DFT results

Calculations on Lu$_2$(SO$_4$)$_3$ (C2) with r2SCAN+rVV10 yield an E$_{form}$ of -2.24 eV per atom.
Calculations on Mn(NH$_2$)$_2$ (C2/c) with r2SCAN+rVV10 yield an E$_{form}$ of -0.38 eV per atom.
Calculations on LiMn2Ge (F-43m) with PBE yield an E$_{form}$ of -0.12 eV per atom.
With r2SCAN+D4, we obtain for (SF2)(N3S3F3) (P1) an E$_{form}$ of -0.55 eV per atom.
Calculations on Cu2HgSiS4 (I-42m) with HSEsol yield an E$_{form}$ of -0.56 eV per atom.
Calculations on arsenic(III) oxide (Fdd2) with r2SCAN+rVV10 yield an E$_{form}$ of -1.24 eV per atom. As measured, As2O3 (phase not stated) has a formation enthalpy of -157 kcal/mol (298 K).
With r2SCAN, we obtain for BaBe(PO4)F (Cc) an E$_{form}$ of -3.18 eV per atom.
Calculations on iron tetrafluoride (R$\bar{3}$) with r2SCAN+U+rVV10 yield an E$_{form}$ of -2.07 eV per atom.